- WPd2Se6 in C2/m: DFT-HSE06 (remark: doubtful: it includes the strain energy of another functional's geometry) formation energy per atom -0.21 eV per atom